Formula, Symmetry, Method, Result
rhombohedral Cs₂NaAl₃F₁₂, R3̄m, DFT-r2SCAN, avg. Bader charge (Cs) 0.94 e; avg. Bader charge (Na) 0.91 e; avg. Bader charge (Al) 2.64 e; avg. Bader charge (F) -0.89 e
triclinic Ta₂Nb₅Pd₂, P1̄, DFT-r2SCAN, N(E_F) with SOC 0.91 per eV per atom
Mg6Pt2Sn, Immm, DFT-r2SCAN, interband ε_2 at 3 eV 7.6; interband ε_2 at 5 eV 3.7
EuTl3, Pm-3m, DFT-r2SCAN, electric field gradient V_zz at Eu 0.00 ×10²¹ V/m²; electric field gradient V_zz at Tl 20.5 ×10²¹ V/m²; asymmetry parameter η of the Tl EFG tensor 0.00
triclinic C₂₂H₁₆N₆O₁₀Zn, P1̄, r2SCAN+rVV10, m_h* at 4° from [011̄] 35 m₀; m_h* at 18° from [111] 49 m₀
tetragonal Rb₂FeSbF₆, I4/mmm, r2SCAN+U, electric field gradient V_zz at Sb -73.8 ×10²¹ V/m²; asymmetry parameter η of the Sb EFG tensor 0.01; size of the Sb NMR quadrupolar coupling C_Q 968 MHz; highest nuclear quadrupole resonance frequency of antimony 291 MHz
PaSc3Ru3, R3m, DFT-r2SCAN, interband ε_2 at 0.5 eV 51; interband ε_2 at 0.75 eV 42; interband ε_2 at 1 eV 34; interband ε_2 at 1.25 eV 32; interband ε_2 at 1.5 eV 29; interband ε_2 at 2 eV 26
monoclinic Rb₂DyHoTe₄, P2/m, r2SCAN+rVV10, heat of formation -1.65 eV atom⁻¹